{"formula": "amorphous 1:4:1 indium-gallium-zinc oxide", "case": "O atom (bonded to 1 In and 3 Ga; 3.99 Å from the defect) at an O vacancy (charge 0; the missing O was bonded to 3 Ga; nearest metals Ga at 1.4 Å, Ga at 1.6 Å, Ga at 2.1 Å, Ga at 2.8 Å and Ga at 3.4 Å)", "xc": "r²SCAN", "remark": "such values missed their lab check; a learned potential made the glass", "¹⁷O quadrupolar coupling constant C_Q [MHz]": 2.51, "EFG asymmetry parameter η": 0.62}
{"formula": "unpassivated Mo(110) surface", "case": "reaction OH* → O* + H* (ligand's decomposition on a metal; following H2O → OH* + H), 1.12 nm² cell", "xc": "r²SCAN+rVV10", "forward reaction barrier, Ea,fwd [eV]": 0.70, "reverse reaction barrier [eV]": 1.81}
{"formula": "a-InGaO (In:Ga = 1:2)", "case": "In atom (bonded to 6 O; 2.66 Å from the defect) at interstitial H (charge -1; as a hydroxyl; nearest metals In at 2.6 Å, In at 2.7 Å, Ga at 2.9 Å, Ga at 3.0 Å and Ga at 3.2 Å)", "xc": "r²SCAN", "remark": "such values missed their lab check, which had only other elements; a learned potential made the glass; metals trap two of the electrons, and in HSE06 such forms are almost never as stable as charge +1; includes a lasting rearrangement of the glass", "¹¹⁵In quadrupolar coupling constant C_Q [MHz]": 149, "EFG asymmetry parameter η": 0.66}
{"formula": "BaRu3Sn6 intermetallic", "sg": "Cmcm, orthorhombic", "case": "r2SCAN structure, axes c < a < b", "xc": "PBEsol + Boltzmann transport with a constant mean free path", "remark": "the same calculation in r2SCAN missed its lab check; so anisotropic that a polycrystal's value can lie far from the mean", "Hall carrier concentration nH at 295 K (from the magnitude of the mean RH) [×10²² cm⁻³]": 0.774, "Hall mobility at 295 K normalized to a 1 nm mean free path [cm²/(V s)]": 2.29}
{"formula": "Lu5Si3C", "sg": "P63/mcm, hexagonal", "case": "r2SCAN structure", "xc": "r²SCAN + SOC", "specific Sharvin conductance, (0001) plane [×10¹⁵ S/m²]": 0.392, "specific Sharvin conductance, (10-10) plane [×10¹⁵ S/m²]": 0.189, "specific Sharvin conductance, (11-20) plane [×10¹⁵ S/m²]": 0.188, "specific Sharvin conductance, (10-11) plane [×10¹⁵ S/m²]": 0.330}
{"formula": "amorphous 1:2:1 indium-gallium-zinc oxide", "case": "O atom (bonded to 3 In and 1 Ga; to 2 In and 1 Ga without the defect; 2.60 Å from the defect) at an O vacancy (charge 0; the missing O was bonded to 1 In and 2 Ga; nearest metals In at 1.6 Å, Ga at 1.7 Å, Ga at 2.9 Å, In at 3.1 Å and Zn at 3.4 Å)", "xc": "r²SCAN", "remark": "such values missed their lab check; a learned potential made the glass; includes a lasting rearrangement of the glass", "¹⁷O quadrupolar coupling constant C_Q [MHz]": -2.02, "EFG asymmetry parameter η": 0.42}
{"formula": "TiN (100), bare", "case": "reaction Ru(chd)(CO)3 → Ru(chd)(CO)2* + CO* (Ru(chd)(CO)3 = tricarbonyl(1,3-cyclohexadiene)ruthenium) at a full inhibitor layer of acetic acid (bound by AcOH → C2H3O2* + ½ H2; 5.6 per nm²), less one molecule per cell,, 1.78 nm² cell, gas at 10 Pa", "xc": "transition-state theory on rev-vdW-DF2//r²SCAN+rVV10", "remark": "not checked against measurements; from a constrained structure, not a true saddle; with estimated vibrations", "Arrhenius activation energy of the surface reaction starting from the adsorbed state at 250 °C [eV]": 1.59, "log10 of the first-order rate constant for reaction of the adsorbed species, in s⁻¹, at 250 °C": -2.2, "log10(forward TOF / s⁻¹) at 250 °C, without the back reaction": -8.0}
{"formula": "indium phosphide InP", "sg": "F-43m, cubic", "case": "Bi_P at the (111) intrinsic stacking fault, charge 0", "xc": "PBEsol on rescaled r²SCAN geometries (VASP)", "remark": "not checked against measurements", "ΔE_seg (site adjacent to the fault plane, nearest position, negative = segregation favored) [eV]": -0.006, "segregation energy at the lowest-energy site near the fault (negative = bound) [eV]": -0.007}
{"formula": "free-standing HfO2 slab (parent phase: polar orthorhombic Pca21, orientation: (101), cation layers: 8)", "case": "polar axis c, with 1 × (O replaced by N on the positive face and H⁺ added on the negative face) per 36 Å² cell", "xc": "r²SCAN+rVV10", "remark": "the same calculation in HSE06 missed its lab check; sensitive to the arrangement of H; the k-mesh can miss a band edge", "ionization energy from the bulk VBM at the positive polar surface [eV]": 6.84, "E_vac − E_VBM(bulk) at the negative polar surface [eV]": 6.08}
{"formula": "CH3CCHN(CH3)CH3 adsorbed on NiAl(110) exposing both Al and Ni atoms", "xc": "rev-vdW-DF2", "closest C(ads)–Al(surf) contact [Å]": 2.02, "closest C(ads)–Ni(surf) contact [Å]": 2.08, "closest N(ads)–Al(surf) contact [Å]": 2.07, "longest C-C bond length in the adsorbate [Å]": 1.52, "largest C-N bond length inside the adsorbate [Å]": 1.49}
{"formula": "splitting of CCHCHCCHC* into co-products CCHCHC* and CHC* on the (0001) face of ruthenium", "xc": "rev-vdW-DF2", "remark": "this method missed its lab check", "Ea from the adsorbed reactant [eV]": 1.11}
{"formula": "product-side complex along the gas-phase abstraction path from RuCl4 + SiCl3 to RuCl3 + SiCl4", "case": "doublet", "xc": "ωB97X-D3(BJ)", "additional inter-reactant Ru–Cl bond distance [Å]": 2.63, "Mayer bond order of the extra ruthenium–chlorine bond connecting the two reactant fragments": 0.28, "net Hirshfeld charge on the first reactant moiety [e]": -0.29, "spin density summed over the first reactant's atoms": 1.00}